Calculated properties

According to DFT-r2SCAN, single-layer SnS-type Pb2STe with upper Pb/S and lower Pb/Te atoms (polar displacement along the cell diagonal, own relaxed lattice) (remark: not checked against measurements) has an energy relative to the polar form of 19.01 meV per 4-atom cell.
According to DFT-r2SCAN, the (Ge_Y–Si_Y) defect complex in cubic yttrium(III) oxide (Ia-3, #206) (C1-symmetric defect with net charge 0) has a mean distance from Si to 4 O neighbours (for the defect's Si) of 1.678 Å and a net spin moment of 0 μB.
According to DFT-HSE06, the (Ca_Al–Ca_Al) defect complex in w-aluminium nitride (charge +1, spin 3/2, about C1 symmetry, nucleus: Al with 4 N at 1.86 to 1.89 Å, 1.86 Å from the atom with the most spin) (remark: the ground state is unsure) has a quadrupole coupling eQVzz/h of ²⁷Al of 4.13 MHz, a field-gradient asymmetry η of 0.75, a net spin on the atom (in its Voronoi cell) of -0.003 electrons, a net s spin on the atom (in its PAW sphere) of -0.003 electrons, a net p spin on the atom (in its PAW sphere) of -0.007 electrons and a net d spin on the atom (in its PAW sphere) of 0.004 electrons.
According to HSE06 ΔSCF on r2SCAN+rVV10 geometries, a surface Ga atom (bonded to 3 N, and to Cl of the adsorbate; 0.1 Å below the adsorbate-free surface's top heavy atom; one of 2 alike) beside intact adsorbed TiCl4 on GaN(10-10) (clean surface) (θ = 1.01 nm⁻²) (remark: its lab check passed, but had no case like this; partly dissociated, with a bond stretched by over 18%) has a core-level Ga 2p3/2 binding-energy shift (relative to the substrate's own line) of 1.05 eV.
At the r2SCAN+rVV10 on rev-vdW-DF2 geometries level, an ordered monolayer of the sulfonic acid C4H10O3S (R-SO3H → RSO3* + H*, R = butyl, H* on a surface anion) on bare Ga2O3(010) in its β phase (remark: not checked against measurements; the uncoated surface has a lower, rebuilt form; a small difference, which magnifies errors) shows a reaction energy per added molecule (on going from 1.46 to 2.91 per nm², negative if favourable) of -3.0 eV and a reaction energy per added molecule (on going from 2.91 to 4.37 per nm², negative if favourable) of -2.8 eV.
According to harmonic transition-state theory on optB88-vdW//rev-vdW-DF2, the reaction Al(hfac)(CH3)2* → Al(hfac)(CH3)* + CH3* on Rh(111) (hfac: hexafluoroacetylacetonate) (remark: the same calculation in rev-vdW-DF2 missed its lab check on barriers; a bond is so stretched that an adsorbate may be little more than its pieces) has a log10 of the forward rate constant in s⁻¹ (200 °C) of 11.9, a log10 of the forward rate constant in s⁻¹ (300 °C) of 12.1 and a log10 of the forward rate constant in s⁻¹ (400 °C) of 12.3.
At the rev-vdW-DF2 level, the band of the Si-Ge stretch of GeH3 bonded to Si (mixed with the motion of the slab's own bonds; one mode per cell) at the reacting site after the step GeH4(g) → GeH3* + H* (at the two atoms of one dimer (bare Si and bare Si)) on adsorbate-free Si(001)-(2x1) (A_cell = 2.4 nm²) (remark: the product may have lower forms) shows a harmonic wavenumber of 403 cm-1.
At the PBEsol + harmonic transition-state theory on rescaled r2SCAN geometries and vibrations level, S migration by the interstitial mechanism in NbAl3 (I4/mmm) (in the slowest direction, nearly isotropic) (remark: not checked against measurements; most of the impurity would be trapped at vacancies, so a measured diffusivity would be lower; reaching this path from the most stable site may cost more) shows a log10 of the diffusivity in m²/s (100 °C) of -21.7, a log10 of the diffusivity in m²/s (400 °C) of -14.4, a log10 of the diffusivity in m²/s (800 °C) of -11.1, an activation energy of diffusion (Arrhenius slope at 400 °C) of 1.22 eV and a log10 of the diffusion prefactor D0 in m²/s (400 °C) of -5.3.
According to PBEsol ΔSCF on r2SCAN+rVV10 geometries, a surface As atom (bonded to H and 3 In; 0.4 Å below the adsorbate-free surface's top heavy atom) beside the adsorbed product of the step H2S → SH* + H* (H2S dissociates at a bond to H) on bare InAs(110) (coverage 0.64 per nm²) (remark: its lab check passed, but had no case like this; the product may have lower forms) has a core-level As 3d5/2 binding-energy shift (relative to the substrate's own line) of 0.53 eV.
At the r2SCAN+rVV10 level, monolayer-H-terminated 4H-SiC(000-1), one H per surface C atom, after adsorbing 8.1 H per nm² (A = 0.98 nm² per surface cell) (remark: a rebuilt layer, which a real surface needn't reach; on the hexagonally stacked one of this polytype's two terraces) shows a number of broken back bonds in the cell of 4.
According to LAK on r2SCAN geometries, a Ga atom (bonded to 4 O at 1.78 to 1.88 Å) in a-Ga-Zn-O (cation ratio Ga:Zn = 1:1) (pristine, quenched model 4) (remark: such values missed their lab check; a learned potential made the glass) has a quadrupole coupling C_Q of ⁷¹Ga of -16.1 MHz.
At the RPBE//rev-vdW-DF2 level, the elementary step MoOCl4* → MoOCl3* + Cl* on Si-terminated MoSi2(112) (tetragonal phase) at an initial Cl* coverage of 6.5 nm⁻² (lateral cell area: 1.24 nm²) (remark: the saddle has no imaginary mode on a rigid slab; the surface itself rearranges; the layer rearranges into a higher form than its reference, and a lower one may exist; may include a further rebuilding of the surface; it binds differently on the clean surface) shows an energy of the transition state less that on the clean surface, both relative to the gas of 4.04 eV.
According to HSE06 ΔSCF on r2SCAN+rVV10 geometries, a Zr atom (in C4H12N2Zr; bonded to 2 N, and to 4 O of the surface) of the adsorbed product of the step O-H* + O-Zr(NMe2)3* → (O)2Zr(NMe2)2* + HNMe2 (earlier: Zr(NMe2)4 binds at O-H and loses NMe2 as HNMe2) on hydroxylated monoclinic HfO2 (-111) facet with 2.3 terminal OH and 2.3 μ-OH groups per nm² (θ = 0.76 nm⁻²) (remark: not checked against measurements; the product may have lower forms; less sure for a transition metal in a compound) has a core-level Zr 3d5/2 binding-energy shift (relative to Zr bonded to 4 N in gaseous Zr(NMe2)4) of 0.32 eV.
At the ωB97M-V/SMD//B3LYP-D4 with no outer waters level, the reaction of aqueous [SnCl(H2O)3]⁺ with Cl⁻ yielding dissolved [SnCl2(H2O)] plus 2 H2O (remark: this method missed its lab check; the method's mean absolute error on like measurements is 9.3 log units) shows a log10 of the binding constant at 25 °C of 10.0 and a standard Gibbs energy of reaction at 25 °C of -57.1 kJ/mol.
At the DD-RSH-CAM level, Ta_i in m-zirconium oxide (remark: a lower state may be missing; spin-orbit coupling matters here, and is left out; less sure for a partly filled d or f shell; this method missed its lab check) shows a transition level above valence band (+1/0) of 5.21 eV and a transition level below conduction band (+1/0) of 1.12 eV.
At the LAK on r2SCAN geometries level, an O atom (neighbours Ga at 1.90 Å (which has 4 O), In at 2.11 Å (5 O), In at 2.25 Å (5 O), In at 2.29 Å (4 O); 2.61 Å from the defect) at an O vacancy with one H 3.4 Å away (charge 0; as H on metal; the missing O was bonded to 2 In and 2 Ga; the metals nearest to the vacant site are In at 2.2 Å, In at 2.3 Å, Zn at 2.4 Å, In at 2.7 Å and Ga at 3.2 Å) in amorphous In-Ga-Zn oxide (In:Ga:Zn = 2:3:1) (remark: not checked against measurements; a learned potential made the glass; this form is never the stable one in HSE06) shows an isotropic ¹⁷O hyperfine coupling of -167 MHz, a principal ¹⁷O hyperfine value (smallest in size) of -155 MHz, a principal ¹⁷O hyperfine value (middle in size) of -157 MHz and a principal ¹⁷O hyperfine value (largest in size) of -188 MHz.
According to harmonic transition-state theory on RPBE//rev-vdW-DF2, the reaction Ir(EtCp)(cod)* → Ir(cyclo[CCH2CH2CHCHCH2CH2CH])(EtCp)* + H* on Ir(211) precovered with 1.1 (EtCp) per nm² (1.82 nm² cell, cod: 1,5-cyclooctadiene) (remark: the barrier may be far too high, as the path may not begin at the reactant's lowest pose; the layer rearranges into a higher form than its reference, and a lower one may exist; the search may have missed a lower arrangement of the layer; any barrier to entering the layer is left out; may be too fast, as any rise to the separated fragments isn't counted) has a log10 of the reaction probability per collision from the gas (300 °C, if the layer doesn't block it) of -19.7.
According to DFT-r2SCAN, Ar trapped at a vacancy in Ru (P63/mmc) (Ar next to 12 Ru) has a Bader charge of Ar of -0.16 e and a Bader volume of Ar of 13.2 Å³.
According to rev-vdW-DF2, HCHO adsorbed on Mo(110) precovered with 1.7 PhEt per nm² (1.75 nm² cell, PhEt: ethylbenzene) (remark: the search may have missed a lower arrangement of the layer) has a shortest bond from adsorbate C to surface Mo of 2.30 Å, a shortest bond from adsorbate H to surface Mo of 2.08 Å, a shortest bond from adsorbate O to surface Mo of 2.10 Å, a longest C-H bond length within the adsorbate of 1.15 Å and a C-O bond length within the adsorbate of 1.43 Å.
At the HSE06 on r2SCAN geometries level, an O atom (bonded to 4 In; 3.51 Å from the defect) at an O vacancy with one H 3.7 Å away (charge -1; as H on metal; the missing O was bonded to 2 In and 1 Ga; the metals nearest to the vacant site are In at 2.0 Å, In at 2.0 Å, In at 3.4 Å, In at 3.4 Å and In at 3.5 Å) in a-In-Ga-O (cation ratio In:Ga = 3:1) (remark: such values missed their lab check; a learned potential made the glass; metals trap two of the electrons, and in HSE06 such forms are almost never as stable as charge +1) shows a quadrupole coupling C_Q of ¹⁷O of 1.30 MHz.
According to DFT-HSE06, Co_Hf in hafnium orthosilicate (HfSiO4) (I4_1/amd, #141) (charge -1, spin 2, about C2v symmetry, nucleus: O with 1 Si at 1.59 Å and 1 Hf at 2.01 Å, 2.64 Å from the atom with the most spin, mean of 2 alike) has a net p spin on the atom (in its PAW sphere) of 0.015 electrons.
At the RPBE at r2SCAN's lattice level, C_i in zinc-blende gallium(III) arsenide (charge state 0, Cs symmetry, close to C2v) (remark: the ground state's spin is unsure) shows a bond length C-As (at the defect, 64-site cell, one k-point) of 1.848 Å.
At the r2SCAN+rVV10 level, the reaction Zn-O + H2 → Zn-H + H-O of one molecule with one Zn-O bond in a-InGaZnO4 (at one 1.99 Å bond picked for a low product, with the attacked Zn bonded to 4 O, and the leaving O to 1 Ga, 1 Zn and 1 In at angles of 100° and 116° to the bond, before the molecule comes) (remark: a learned potential made the glass) shows a Bader charge of the attacked Zn of 1.28 e and a Bader charge of the leaving O of -1.27 e.
At the ωB97X-D3(BJ) level, gaseous Ru(vtms)(CO)3⁻ (doublet, rearranged, anion of: tricarbonyl(vinyltrimethylsilane)ruthenium) shows a Hirshfeld charge on the Ru atom of 0.21 e and a Hirshfeld spin population on the Ru atom of 0.56.
According to r2SCAN+rVV10, the band of the O-H stretch of weakly hydrogen-bonded OH bonded to Si (2 modes per cell) at the reacting site after the step Al-O-H* + HfCl4 → Al-O-HfCl3* + HCl (earlier: AlMe3 monomer binds at O-H and loses Me as CH4, then H2O replaces the grafted group's Me with OH, releasing CH4 (twice)) on hydroxylated α-cristobalite SiO2(101) (single silanols, 4.9 OH/nm²) (A_cell = 1.6 nm²) (remark: such values missed their lab check in r2SCAN+rVV10; the product may have lower forms) has a harmonic wavenumber of the band's lowest mode of 3763 cm-1 and a harmonic wavenumber of the band's highest mode of 3767 cm-1.
According to DFT-r2SCAN, interstitial F in amorphous In-Zn-O with an In/Zn atomic ratio of 2/1 (charge state -1, fluoride ion, bond lengths F–Zn 2.07 Å, F–In 2.18 and 2.47 Å) (remark: a learned potential made the glass) has a highest harmonic wavenumber of the defect's atoms, with the host held of 367 cm-1 and a Bader charge of that F of -0.80 e.
According to r2SCAN+rVV10, a wurtzite Al0.67Sc0.33N(0001) film sandwiched between Rh-terminated RhAl(001) electrodes under short-circuit conditions (8 cation planes thick, ordered alloy with zigzag chains of the rarer cation, CsCl-type RhAl strained to fit the film, abrupt single-domain model, polarized from bottom to top, with one N moved from the film's outermost layer into the electrode at the top interface, one per 83 Å², neutral cell, planes counted from the interface that the polarization points away from) (remark: not checked against measurements; the electrode is strained by up to 5.3%) has a defect-induced band shift relative to the Fermi level in cation plane 7 of 0.11 eV and a defect-induced band shift relative to the Fermi level in cation plane 8 of 0.20 eV.
At the r2SCAN with semicore states level, an O atom (bonded to 2 In and 2 Ga at 1.95 to 2.39 Å) in a-In-Ga-O (cation ratio In:Ga = 1:2) (pristine, quenched model 3) (remark: such values missed their lab check; a learned potential made the glass) shows a quadrupole coupling C_Q of ¹⁷O of -2.49 MHz.
At the transition-state theory with Eckart tunneling on ωB97M-V//ωB97X-D3(BJ) level, the gas-phase proton-transfer reaction MoCl5 + PH3 → Mo(PH2)Cl4 + HCl (remark: this method missed its lab check on rates) shows a log10 of the rate constant in cm³ molecule⁻¹ s⁻¹ (100 °C, high-pressure limit) of -22.2, a log10 of the rate constant in cm³ molecule⁻¹ s⁻¹ (200 °C, high-pressure limit) of -20.5, a log10 of the rate constant in cm³ molecule⁻¹ s⁻¹ (300 °C, high-pressure limit) of -19.3 and a log10 of the rate constant in cm³ molecule⁻¹ s⁻¹ (400 °C, high-pressure limit) of -18.4.
According to RPBE//r2SCAN+rVV10, the etch step (*Si)GeCl3 + *Ge-Cl → *Si + *Ge + GeCl4(g) (GeCl4 leaving, with a neighbour's Cl; once the site has reacted with 2 Cl2) on Si0.5Ge0.5(100)-(2×1), with one Cl on each dimer atom (at the Ge that starts bonded to Cl at 2.18, Cl at 2.18, Cl at 2.19, Cl at 2.78 and Si at 2.53 Å, whose 2.53 Å bond breaks, 1.22 nm² cell) (remark: r2SCAN+rVV10 missed its lab check on barriers; a higher saddle may lie on the way; includes the strain of a crowded layer; one random arrangement of the alloy; the saddle covers only a later part of the step) has an activation barrier (from the start of the path) of 0.30 eV and an overall barrier (largest rise from any state to a later one, desorption included) of 0.30 eV.
According to PW6B95-D3(BJ)//ωB97X-D3(BJ), the exchange reaction TaH2Br3(g) + SiH4(g) → TaH3Br2(g) + SiH3Br(g) (remark: not checked against measurements) has a reaction enthalpy at 298 K of 77.2 kJ/mol.
At the RPBE-D3//r2SCAN+rVV10 level, iPrOH adsorbed on bare In0.5Ga0.5As(110) (not dissociated, surface concentration 0.69E14 cm-2) (remark: the same calculation in r2SCAN+rVV10 missed its lab check; the alloy is an ordered stand-in) shows an adsorption energy (negative if bound) of -0.84 eV.